a vertical WSi2N4/WTeSe heterostructure of monolayers was studied in r2SCAN+rVV10 with HSE06 band edges (remark: this method failed a lab check: barrier for holes), where its barrier height for holes going from WTeSe to WSi2N4 equals 0.312 eV.
Within r2SCAN+rVV10 with HSE06 band edges, monolayer Bi2Se3 on Hf(0001) (remark: the sheet didn't stay whole; this method failed a lab check: a barrier's change between two contacts, against spectra) is found to have a barrier height Φ_Bp of 1.62 eV.
Within r2SCAN+rVV10, tetragonal Mo5Si3(100) on tetragonal Ca4Sb2O(001) (remark: this method failed a lab check: work of separation) is found to have a W_sep of 1.60 J/m2.
Within r2SCAN+rVV10, cubic Rb2Se(111) on B1 LiF(100) is found to have a W_sep of 0.191 J/m2, a minimum interfacial distance of 2.90 Å and an interfacial dipole of -0.450 eV.
cubic TiNiSn(110) on orthorhombic MgTi2O5(001) was studied in r2SCAN+rVV10, where its W_sep equals 1.80 J/m2, its minimum interfacial distance equals 1.89 Å and its interfacial dipole equals 0.397 eV.
Within r2SCAN+rVV10 with HSE06 band edges, trigonal SnSe2(0001) deposited on rhombohedral RbLaSe2(0001) is found to have a barrier height for holes going from SnSe2 to RbLaSe2 of -0.945 eV and a barrier height for electrons going from RbLaSe2 to SnSe2 of -2.55 eV.
cubic InSb(110) deposited on tetragonal Ga2AsP(100) [zincblende (110)] was studied in r2SCAN+rVV10 with HSE06 band edges, where its barrier height for holes going from InSb to Ga2AsP equals 0.502 eV and its barrier height for electrons going from Ga2AsP to InSb equals -1.17 eV.
Within r2SCAN+rVV10 with HSE06 band edges, Cmcm TaB(010) on P63mc GaN(10-10) (remark: this method failed a lab check: a barrier's change between two metals on one substrate) is found to have a barrier height Φ_Bn of 1.07 eV and a barrier height Φ_Bp of 2.13 eV.
a tetragonal VNi3(101) contact on tetragonal CuBSe2(103) was studied in r2SCAN+rVV10 with HSE06 band edges (remark: this method failed a lab check: a barrier's change between two metals on one substrate), where its barrier height Φ_Bn equals 1.56 eV and its barrier height Φ_Bp equals 0.785 eV.
Within r2SCAN+rVV10 with HSE06 band edges, tetragonal Ba4Sb2O(001) deposited on cubic Cs2PbCl6(100) is found to have a barrier height for holes going from Ba4Sb2O to Cs2PbCl6 of 2.13 eV and a barrier height for electrons going from Cs2PbCl6 to Ba4Sb2O of 0.665 eV.
cubic TiN(100) on cubic Cs2GeF6(110) was studied in r2SCAN+rVV10 (remark: this method failed a lab check: work of separation), where its W_sep equals 0.498 J/m2.
Within r2SCAN+rVV10, Pnma Cr3C(011) on P63/mmc Hf(10-10), fit 2 is found to have a W_sep of 5.05 J/m2, a minimum interfacial distance of 2.24 Å and a contact potential of 0.666 eV.
Fm-3m YH2(111) on R-3m Al4C3(0001) was studied in r2SCAN+rVV10 with HSE06 band edges (remark: this method failed a lab check: a barrier's change between two metals on one substrate), where its barrier height Φ_Bn equals 0.366 eV and its barrier height Φ_Bp equals 1.78 eV.
Within r2SCAN+rVV10, cubic AlAs(100) on tetragonal Cu2ZnSnSe4(100) is found to have a W_sep of 2.44 J/m2, a minimum interfacial distance of 2.35 Å and an interfacial dipole of 0.842 eV.
Within r2SCAN+rVV10, hexagonal Co(0001) on fcc Cu(111) is found to have a W_sep of 4.06 J/m2, a minimum interfacial distance of 2.52 Å and a contact potential of 0.0211 eV.
Within r2SCAN+rVV10, Fm-3m ZrO2(110) on Fm-3m YN(100) is found to have a W_sep of 2.19 J/m2, a minimum interfacial distance of 2.29 Å and an interfacial dipole of 0.819 eV.
cubic ScS(100) on hexagonal CdS(10-10) was studied in r2SCAN+rVV10, where its minimum interfacial distance equals 2.61 Å and its interfacial dipole equals -1.50 eV.
the GaN–Ca0.6Sr0.4O interface was studied in dielectric-dependent PBE0 (remark: a learned potential made the glass), where its computed E_g,ins equals 4.55 eV.
Within HSE06 with spin–orbit coupling, the GaP/Al0.4375Ga0.5625As0.125P0.875 heterojunction, pseudomorphic on Al0.5Ga0.5P(001) is found to have a barrier height for electrons going from GaP to Al0.4375Ga0.5625As0.125P0.875 of -0.219 eV, a barrier height for holes going from GaP to Al0.4375Ga0.5625As0.125P0.875 of 0.158 eV, a computed band gap of GaP of 2.18 eV and a computed band gap of Al0.4375Ga0.5625As0.125P0.875 of 2.12 eV.
orthorhombic Nb2C(100) on hexagonal Na3As(10-10) was studied in r2SCAN+rVV10, where its minimum interfacial distance equals 2.38 Å and its interfacial dipole equals 2.26 eV.
C49 ZrSi2(010) on triclinic CaGe2O5(10-1), lattice match 3 was studied in r2SCAN+rVV10, where its minimum interfacial distance equals 2.07 Å and its interfacial dipole equals -1.60 eV.
ML ZrS3 in contact with W(110) was studied in r2SCAN+rVV10 (remark: the sheet didn't stay whole), where its unrelaxed work of separation W_sep equals 4.28 J/m2, its monolayer–substrate separation equals 1.89 Å, its WF of the contact equals 5.00 eV and its sheet-induced vacuum level shift equals -0.276 eV.
Within r2SCAN+rVV10, orthorhombic IrGe(001) on B1 MgO(100) is found to have a minimum interfacial distance of 2.03 Å and an interfacial dipole of 1.98 eV.
Within r2SCAN+rVV10, Sc5GaTe4 [I4/m] is found to have a r2SCAN+rVV10 work of adhesion to MgO(001) of 0.70 J/m2, an interface energy γ_int on MgO(001) from r²SCAN+rVV10 of 1.19 J/m2 and a wetting ratio with the (001) surface of MgO calculated using r2SCAN with rVV10 nonlocal correlation of 0.56.